DFT results

When the initial uptake of WF6 after the inhibitor acetylacetone (enol) (100 Pa; a full layer wherever it stays) on pristine TiN(100) against an amorphous SiO2 surface carrying 4.1 OH groups per nm² (precursor pressure of 10 Pa) is calculated with transition-state theory on r²SCAN+rVV10 (no better than guessing on published processes) (remark: this method missed its lab check on sticking probabilities; first steps on ideal surfaces, not a film's selectivity; one patch of a glass that a learned potential made; the limits are for a further step that takes 1 s or no time; the slab has a lower form; this approach missed its lab check on selectivity; uptake on TiN(100) may be too high), the lower limit of log10(uptake rate on TiN(100) / uptake rate on SiO2) at 400 °C is -7.7, the lower limit of log10(uptake rate on TiN(100) / uptake rate on SiO2) at 550 °C is -8.5, the upper limit of log10 of the uptake rate on TiN(100) over that on SiO2 at 400 °C is -5.8 and the upper limit of log10 of the uptake rate on TiN(100) over that on SiO2 at 550 °C is -4.7.